Calculated properties

Zr$_{2}$TiGeO$_{8}$ (C2/m, no. 12) by GGA-PBEsol => theoretical widest gap near the Fermi level 1.480 eV, theoretical gap between filled and empty levels 1.480 eV
δ3-molybdenum mononitride by r²SCAN => lattice constant a 5.738 Å, lattice constant c 5.637 Å [lab value: a = 5.725, c = 5.608 Å (hexagonal, N superlattice)]
Zr2Ni2P3 (P-1), Pt substituting for Ni (site 1 of 2), 1 in 8 by GGA-PBEsol => substitution energy 0.50 eV
RuIr8, (110) film, about 12 Å thick ({100} on the underlying cubic axes), with Ni for the outermost Ir by r²SCAN => work function 4.69 eV
Ti$_{4}$Co$_{3}$ (P6$_{3}$/m, no. 176) by vdW-DF-cx => density of states within about 0.4 eV of the Fermi level 0.710 states/eV per atom
silver tetrabromomercurate(101) surface (I$\bar{4}$2m, no. 121), slab thickness = 10.7 Å by r²SCAN => electron affinity 4.89 eV
IrBiTe (P2$_{1}$3, no. 198) by HSE06 (remark: doubtful: it includes the strain energy of another functional's geometry) => formation energy -0.40 eV per atom
WAlO$_{4}$ (C2/m, no. 12), P$_\text{O}$ center (site 1 of 3), 12.5% P doping by GGA-PBEsol => net spin moment of the cell 0.973 μB, largest spin moment on one atom 0.161 μB
ordered Ga$_{0.125}$Al$_{0.875}$P (P$\bar{4}$2m, no. 111), V$_\text{Al}^{0}$ center (site 2 of 4), supercell size: 64 atoms by GGA-PBEsol => net spin moment of the cell 2.992 μB, largest spin moment on one atom 0.318 μB
Hg3Zn2Te5 (I-4m2), (100) surface, 4.5 Å film by HSE06 => theoretical smallest direct gap 2.188 eV
bromide of Millon's base (P6$_{3}$/mmc, no. 194), Se$_\text{Br}$ center (6-fold site), 1 out of 8 by HSE06 => theoretical widest gap near the Fermi level 1.188 eV, theoretical gap between filled and empty levels 1.188 eV, net spin moment of the cell 1 μB, largest spin moment on one atom 0.862 μB
Sn2STe (Pmc21) by r²SCAN => lattice constant a 4.176 Å, lattice constant b 4.883 Å, lattice constant c 11.83 Å, density 5.467 g/cm³, mean distance to the nearest neighbour 2.700 Å, mean distance from S to its 3 nearest neighbours 2.649 Å
Au$_{5}$Ag, (10$\bar{1}$0) slab, film thickness ca. 9 Å, Miller–Bravais indices {11-20} in the hexagonal parent, Cu substitution at the outermost Au positions by HSE06 => work function 4.25 eV
HfSnS4 (P3m1) by HSE06+D3(BJ) => theoretical widest gap near the Fermi level 1.795 eV, theoretical gap between filled and empty levels 1.795 eV
TlCr5Se8 (C2/m), neutral Tl interstitial, 28-atom cell by r²SCAN => largest shift of a host atom 1.407 Å
Hf$_{4}$Fe$_{4}$Ir$_{2}$Rh$_{2}$Al$_{3}$In (Fmm2, no. 42) by HSE12 => energy of mixing from Hf2Fe2IrRhAl2 and Hf2Fe2IrRhIn2 in the P-4m2 structure 5.328 meV/atom
MgZrTa2O8 (P2), F substituting for O (site 2 of 4), 1 in 16 by optB88-vdW => net spin moment of the cell 1 μB, largest spin moment on one atom 0.429 μB
K$_{2}$Li$_{2}$PbO$_{4}$ (C2/m, no. 12), F$_\text{i}^{0}$ center, relative to the pure elements, supercell of 27 atoms by r2SCAN+rVV10 => formation energy -0.77 eV
Ti$_{4}$VFe$_{5}$(110) surface (P4/mmm, no. 123), slab thickness = 8.2 Å by GGA-PBEsol => density of states within about 0.2 eV of the Fermi level 0.848 states/eV per atom, largest spin moment on one atom 0.001 μB
Pb2SeTe (Pmmn), Sb substituting for Te, 1 in 8 by GGA-PBEsol => substitution energy 1.10 eV
Li3NdBi2 (P-3m1), (10-10) surface, 8.1 Å film by PBEsol+SOC => largest spin moment on one atom 3.127 μB, largest orbital moment on one atom, in size 2.177 μB
stannite-type copper zinc germanium sulfide by MS0 => theoretical widest gap near the Fermi level 0.775 eV, theoretical gap between filled and empty levels 0.775 eV [lab value: band gap = 2.25 eV (stannite, 300 K, direct)]
ScNi$_{2}$Al$_{2}$(100) surface (P4/nmm, no. 129), slab thickness = 5.7 Å by vdW-DF-cx (remark: doubtful: it includes the strain energy of another functional's geometry) => surface energy 1.91 J/m²
reidite (zirconium silicate), Li$_\text{Zr}$ center, 1 out of 8 by HSE06 => theoretical widest gap near the Fermi level 4.818 eV, theoretical gap between filled and empty levels 0.187 eV, net spin moment of the cell 3 μB, largest spin moment on one atom 0.412 μB [lab value: undoped ZrSiO4 (phase not stated): band gap = 6.5 eV]